First-principles data

We ran PET-MAD-S 1.6 (machine-learned potential) on orthorhombic YBi2 [Cmce, No. 64] (remark: without LO-TO splitting) and found that its maximum zone-center phonon frequency (no LO-TO splitting) is 135 cm⁻¹.